DFT results

When a neutral In atom on Ge's site in clean germanium (001) surface with a 2×1 reconstruction (surface cell area 1.28 nm²) is calculated with rev-vdW-DF2//r2SCAN+rVV10 (remark: r2SCAN+rVV10 missed its lab check), the ΔE(9→top), negative when favorable is -0.88 eV, the segregation energy from the ninth to the second atomic layer, negative if favourable is -0.32 eV, the segregation energy from the ninth to the third atomic layer (between the dimer rows), negative if favourable is -0.33 eV, the energy of the atom in the fourth layer between the dimer rows relative to the ninth layer is -0.18 eV, the fourth-layer segregation energy under a dimer row, referenced to the ninth layer, negative if favourable is -0.04 eV and the E(layer 6) − E(layer 9) is -0.05 eV.
We ran HSE06 on selenium incorporated on the oxygen sublattice in InGaZnO4 [P2/m, monoclinic] (with an ordered cation distribution, O site with local environment 2 Ga + 2 Zn, mean neighbour distance 2.03 Å, net spin moment 1 μB when the charge is +1 and 0 μB when it is 0, in a metastable geometry when it is 0) (remark: one charge is never the lowest (negative U)) and found that its ΔQ (+1/0) is 2.66 amu^½ Å and its largest atomic displacement between the +1 and 0 charge states is 0.21 Å.
When N on O's site next to Sr on Hf's site in monoclinic HfO2 [P21/c] (charge +2, at a 3-fold site of O, C1 symmetry, local vibrational mode: the 2nd highest of 2) is calculated with RPBE at r2SCAN's lattice (remark: its lab check passed, but had no case like this), the harmonic mode frequency ω (96-site supercell, Brillouin zone sampled at one point) is 822 1/cm.
We ran LDA on wurtzite-structure GaN with 25% of its cation sites occupied by Sc ((0001)-oriented film at +3% biaxial strain, single Ga36Sc12N48 special quasirandom structure) (remark: not checked against measurements) and found that its cell parameter a is 3.336 Å and its unit-cell dimension along the c axis is 4.998 Å.
We ran transition-state theory on ωB97M-V//PBE0-D3(BJ) on the gas-phase reaction WEt5 → WHEt4 + C2H4 (remark: not checked against measurements) and found that its log10(k∞/s⁻¹) at 200 °C is 2.7, its log10(k∞/s⁻¹) at 300 °C is 4.5 and its log10(k∞/s⁻¹) at 400 °C is 5.8.
We ran ωB97M-V with measured sublimation enthalpies on the reaction Ru(CH2CHCH2)2(cod)(g) + 3 CH3CH2OH(g) → Ru(s) + 14/3 CH3CHCH2(g) + 3 CH3CHO(g) (cod: 1,5-cyclooctadiene) (remark: this method missed its lab check) and found that its ΔrH(298 K) is 0.37 eV.
We ran CCSD(T)//ωB97X-D3(BJ) on the gas-phase dissociation SbH(NHMe)2 → Sb(NHMe)2 + H (remark: not checked against measurements) and found that its bond strength (BDE, 0 K) is 2.76 eV.
When MnP-type WP [Pnma] (r2SCAN structure, axes b < a < c) is calculated with LAK + Boltzmann transport with a constant mean free path (remark: the same calculation in r2SCAN missed its lab check; so anisotropic that a polycrystal's value can lie far from the mean), the ordinary low-field Hall coefficient RH for B ∥ a at 295 K (negative for electrons) is -3.33 ×10⁻¹⁰ m³/C, the ordinary RH at 295 K (H ∥ b, low-field limit, negative if electron-like) is -6.40 ×10⁻¹⁰ m³/C, the 295 K low-field ordinary Hall coefficient (B along c, electrons negative, holes positive) is 3.56 ×10⁻¹⁰ m³/C and the direction-averaged initial slope dρ_H/dB of the ordinary Hall resistivity at 295 K (negative if electron-like) is -2.06 ×10⁻¹⁰ m³/C.
We ran PBEsol on r2SCAN geometries on the CTB on (111) in GaSb [F-43m, cubic] (rotation twin, +2% biaxial in-plane strain (tension positive)) (remark: not checked against measurements) and found that its planar fault energy is 27.4 mJ/m².
When Pt on Hf's site in HfZrO4 [Pc] (polar orthorhombic phase, Hf and Zr in alternate (001) planes, charge -2, atom: O with 2 Zr at 2.06 to 2.10 Å and 1 Hf at 2.14 Å, 2.9 Å from the defect) is calculated with HSE06 ΔSCF on r2SCAN geometries (remark: such values missed their lab check), the ΔEB(O 1s) relative to the same site in the perfect lattice is -1.11 eV and the O 1s XPS chemical shift vs. the mean of all oxygen sites in the defect-free crystal is -0.88 eV.
We ran HSE06 on LaPtGa [Pnma, orthorhombic] (structure optimized with r2SCAN, axes chosen so that c > a > b) and found that its Sharvin conductance per unit area through the (111) plane is 0.336 ×10¹⁵ S/m².
When B grain-boundary diffusion in the Σ = 11 (113)[1-10] symmetric tilt GB of FCC Rh is calculated with r2SCAN (remark: this method missed its lab check), the segregation energy from the energetically most favorable site in bulk rhodium (negative if exothermic) is -0.84 eV.